Computed values

c-elemental silicon, Au–C defect pair (Au_Si–C_i), total magnetic moment 2 μB for q = +1 and 1 μB for q = 0
functional: HSE
remark: the same atoms are lower as another defect; the spin is unsure
transition level ε(1+/0) measured from the VBM: 0.13 eV
transition level ε(1+/0) measured down from the CBM: 1.01 eV

Dy2O3 (space group Ia-3), interstitial B
functional: DD-RSH-CAM
remark: a lower state may be missing; a charge may not be stable; the host's gap may be too wide; this method missed its lab check; 4f levels left out
transition level ε(1−/2−) measured from the VBM: 6.03 eV
transition level ε(1−/2−) measured down from the CBM: 0.70 eV
transition level ε(2−/3−) measured from the VBM: 6.46 eV
transition level ε(2−/3−) measured down from the CBM: 0.26 eV

HfO2 (space group Pca21), N on O's site next to N on O's site, in its lowest form at each charge
functional: HSE
remark: the spin is unsure; not checked against measurements
transition level ε(2+/1+) measured from the VBM: 2.28 eV
pressure coefficient of the (+2/+1) charge transition level with respect to the valence band edge: -14 meV/GPa
pressure coefficient of the energy separation from the (+2/+1) level up to the CBM: 23 meV/GPa

monoclinic zirconium(IV) oxide (space group P2_1/c, No. 14), N replacing O (N_O), O site in a shell of 3 Zr, mean radius 2.09 Å, charge states +4 and +3 with net moments of 1 μB and 0 μB respectively, the +3 state being metastable
functional: DD-r²SCAN
remark: it has rearranged away from the named sites; one charge is never the lowest (negative U)
transition level ε(4+/3+) measured from the VBM: 2.22 eV
transition level ε(4+/3+) measured down from the CBM: 3.79 eV

4H-carborundum, P–C defect pair (P_C–C_i), at the h site of C, total magnetic moment 1 μ_B for q = 0 and 0 μ_B for q = -1
functional: HISS
remark: this method missed its lab check
transition level ε(0/1−) measured from the VBM: 2.68 eV
transition level ε(0/1−) measured down from the CBM: 1.00 eV

ordered GeSe0.25S0.75 (space group P-1, No. 2), P interstitial defect (P_i), chemically ordered alloy
functional: r²SCAN+rVV10 with HSE06 band edges
remark: a lower state may be missing
transition level ε(1+/1−) measured from the VBM: 0.19 eV
transition level ε(1+/1−) measured down from the CBM: 1.43 eV

ordered Ga0.75Al0.25P (space group P-43m, No. 215), Cr interstitial defect (Cr_i), chemically ordered alloy
functional: r²SCAN with HSE06 band edges
remark: a lower state may be missing; less sure for a partly filled d or f shell
transition level ε(1+/0) measured from the VBM: 2.22 eV
transition level ε(1+/0) measured down from the CBM: 0.07 eV

single interstitial La atom in a-MgAl2O4, mean over the most stable site of each cell
functional: HSE06 on r²SCAN geometries
remark: not checked against measurements; a learned potential made the glass; charge or spin leaves the guest in some cells; a charge between them is left out, as it didn't stay on the guest
transition level ε(3+/1+) measured from the VBM: 4.19 eV

ordered Mg0.5Zn0.5Se (space group P-4m2, No. 115), Sb replacing Se (Sb_Se), chemically ordered alloy
functional: r²SCAN+rVV10 with HSE06 band edges
remark: a charge may not be stable; an unsure finite-size correction; the host's gap may be too narrow; this method missed its lab check
transition level ε(3+/2+) measured from the VBM: 0.24 eV
transition level ε(3+/2+) measured down from the CBM: 2.70 eV

ordered Mg0.25Zn0.75Se (space group P-43m, No. 215), Sc replacing Mg (Sc_Mg), chemically ordered alloy
functional: HSE06 + a hydrogenic model with r²SCAN's band mass
remark: less sure for a partly filled d or f shell; the host's gap may be too narrow; this method missed its lab check
transition level ε(1+/0) measured from the VBM: 2.61 eV
transition level ε(1+/0) measured down from the CBM: 0.03 eV

α-quartz germanium(IV) oxide, N–H defect pair (N_O–H_i), ground-state configuration in each charge state
functional: r²SCAN
remark: not checked against measurements
transition level ε(1+/0) measured from the VBM: 0.63 eV
pressure coefficient of the (+1/0) charge transition level with respect to the valence band edge: 21 meV/GPa
pressure coefficient of the energy separation from the (+1/0) level up to the CBM: 21 meV/GPa

zinc-blende indium monophosphide, Cu replacing In (Cu_In), total magnetic moment 1 μB for q = -1 and 0 μB for q = -2
functional: r²SCAN
remark: this method missed its lab check
transition level ε(1−/2−) measured from the VBM: 0.54 eV
transition level ε(1−/2−) measured down from the CBM: 0.48 eV

rhombohedral lithium metaniobate (space group R3c, No. 161), Re replacing Nb (Re_Nb)
functional: DD-RSH-CAM
remark: spin-orbit coupling matters here, and is left out; less sure for a partly filled d or f shell
transition level ε(2+/1+) measured from the VBM: 3.47 eV
transition level ε(2+/1+) measured down from the CBM: 2.72 eV

luzonite-type Ga0.75Al0.25As, Fe replacing Al (Fe_Al), chemically ordered alloy
functional: HSE
remark: less sure for a partly filled d or f shell; this method missed its lab check
transition level ε(0/1−) measured from the VBM: 0.48 eV
transition level ε(0/1−) measured down from the CBM: 1.19 eV

B-ditantalum pentoxide, Co replacing Ta (Co_Ta)
functional: DD-RSH-CAM
remark: less sure for a partly filled d or f shell; the carriers may be the host's own; a charge may not be stable; this method missed its lab check
transition level ε(4+/2+) measured from the VBM: 1.81 eV
transition level ε(4+/2+) measured down from the CBM: 3.84 eV

magnesium aluminium oxide spinel, Nb replacing Al (Nb_Al)
functional: HSE
remark: less sure for a partly filled d or f shell; the host's gap may be too narrow
transition level ε(2+/1+) measured from the VBM: 3.28 eV
transition level ε(2+/1+) measured down from the CBM: 3.90 eV
transition level ε(1+/0) measured from the VBM: 4.51 eV
transition level ε(1+/0) measured down from the CBM: 2.67 eV
transition level ε(0/1−) measured from the VBM: 5.74 eV
transition level ε(0/1−) measured down from the CBM: 1.45 eV